| Crystal | Symmetry | Theory | Result |
|---|---|---|---|
| ThRu2P2 | Pnma | HSE06+D3 | E<sub>f</sub> -1.40 eV per atom |
| orthorhombic Hg2 O4 Pb1 | Pbam | r²SCAN, harmonic | min. optical phonon freq. at Γ (DFT-r2SCAN, neg. if imag.) 26 cm-1; ω<sub>max</sub>(Γ) (r2SCAN, no LO-TO splitting) 517 cm-1; r2SCAN frequency of the softest cell-doubling mode (imaginary shown as negative) 21 cm-1; largest imaginary phonon frequency (r2SCAN, given as negative, 0 if none) 0 cm-1; highest lattice vibrational frequency from the r2SCAN meta-GGA 518 cm-1; r²SCAN mean phonon frequency 237 cm-1 |